First-principles data

Al3 Zr4 [P6/mmm, no. 191], Zr-rich by 0.2 at.%
functional: RPBE + transition-state theory with r2SCAN vibrations
remark: the same calculation in r2SCAN missed its lab check on diffusion in compounds; leaves out a mechanism that could be faster; a lower path may exist
Arrhenius activation energy at 300 °C of the net-transport (not tracer) diffusivity of Zr (along c): 2.90 eV
log10 of the net-transport (not tracer) diffusivity of Zr in cm²/s at 100 °C (along c): -39.3
log10 of the net-transport (not tracer) diffusivity of Zr in cm²/s at 300 °C (along c): -25.6
log10 of the net-transport (not tracer) diffusivity of Zr in cm²/s at 400 °C (along c): -21.8